DFT results

Compound; Space group; Case; Functional; Remark; ΔE_sub [eV]
trigonal Y5As3; P-31m; Pb atom occupying an As lattice site, 1 in 18; r2SCAN; -; 1.78
L12 InPt3; -; Mo atom occupying an In lattice site, 1 in 8; r2SCAN+SOC; -; 0.00
tetragonal Mo2W5Nb; I4/mmm; Ti atom occupying a Nb lattice site, 1 in 4; PET-MAD-S 1.6 (machine-learned potential); -; -0.43
trigonal Ga2B4As3Sb3; P3m1; Si atom occupying a B lattice site (site 3 of 4), 1 in 12; PBEsol; -; 0.92
A15 V3Au; Pm-3n; Na substituting for Au, 1 in 8; PBEsol; -; 4.49
D022 vanadium trialuminide; -; Ca atom occupying a vanadium lattice site, 1 in 9; rev-vdW-DF2; doubtful: it includes the strain energy of another functional's geometry; 1.90
SrZn3Ga; I4mm; Al substituting for Ga, 1 in 5; r2SCAN; -; 0.42
Mg3ZnSi2O8; P-3m1; Ge substituting for Si, 1 in 6; r2SCAN; -; 3.62